First-principles data

Within PBE, Cs3BO3 [P-1] (no spin) is found to have a density of 4.12 g/cm³ and a cohesive energy of 4.38 eV/atom.
Na2MnGe2Se6 [I4/mcm, tetragonal] was studied in r2SCAN+rVV10, where its formation energy equals -0.7 eV per atom.
Within the Bethe-Salpeter equation (on r2SCAN's bands), cristobalite-like BPO4 (gap: G0W0) is found to have a binding energy of the lowest singlet exciton by the Bethe-Salpeter equation of 1.383 eV, a height of the first bright exciton above the lowest singlet of 668 meV, a separation of the lowest singlet from the first that isn't dark of 561 meV and a height of the lowest singlet exciton above the lowest triplet of 455.3 meV.
CeFe8Al4 [I4/mmm, tetragonal] was studied in r2SCAN, where its density equals 6.26 g/cm³, its energy above competing phases equals 51 meV/atom, its cohesive energy equals 4.48 eV/atom and its states at Fermi level equals 0.54 per eV per atom.
Within r2SCAN, LiMgNiSn [F-43m] is found to have a bulk modulus of 81 GPa.
Within HSE06, SiAsH [P2_13, cubic] is found to have a theoretical least direct gap of 2.93 eV.
Within r2SCAN+U, Na2CrCl4 [P2_1/c, monoclinic] is found to have a density of 2.52 g/cm³ and an energy above competing phases of 4 meV/atom.
ThFeP2 [Cccm, orthorhombic] (spin-paired calculation) was studied in r2SCAN, where its volume equals 18 Å³ per atom.